Calculated properties

* diffusion of the pair of substitutional Al and a vacancy on Ti sites along the Σ5 (310)[001] symmetric tilt grain boundary in rock-salt TiN: GGA-PBEsol (remark: not checked against measurements) segregation energy from the same defect in bulk TiN (negative if bound) -0.24 eV